{"compound": "orthorhombic disilicon dinitride oxide (Si₂N₂O)", "space_group": "Cmc2₁, No. 36", "system": "(010)-oriented surface, 8.3 Å thick film", "method": "PBEsol", "computed smallest direct gap [eV]": 3.110}
{"compound": "Rb2ClI", "space_group": "P4/mmm", "system": "(110) surface, 8.8 Å film", "method": "HSE06@PBE", "computed smallest direct gap [eV]": 4.534}
{"compound": "hawleyite (cadmium(II) sulfide)", "measured": "band gap 2.53 eV (zincblende, 300 K, direct)", "method": "PBE0@PBE", "computed smallest direct gap [eV]": 2.750}
{"compound": "tetragonal hafnium tin oxide HfSnO₄", "space_group": "I4₁md, No. 109", "method": "r²SCAN", "computed smallest direct gap [eV]": 3.034}